Calculated properties

At the Boltzmann equation in PET-MAD, on a structure that the potential relaxed and DFT didn't level, Bi2InNi3Zr2Y (Imm2, #44) (temperature: 300) shows a relative coherence contribution to the lattice thermal conductivity at 300 K (BTE, machine-learned potential) of 3.00 %, a four-phonon scattering rate normalized to the total rate for heat-carrying phonons at 300 K (BTE with MLP force constants) of 3.0 %, a phonon mean-free-path at a normalised accumulated thermal conductivity of 0.5 at 300 K (Peierls–Boltzmann equation, ML interatomic potential) of 37.8 nm, a MLIP lattice thermal conductivity in the a direction at 300 K from the phonon BTE of 5.59 W m⁻¹ K⁻¹, a MLIP-BTE κl ∥ b at 300 K of 4.45 W m⁻¹ K⁻¹ and a κph ∥ c (300 K, BTE, ML potential) of 5.95 W m⁻¹ K⁻¹.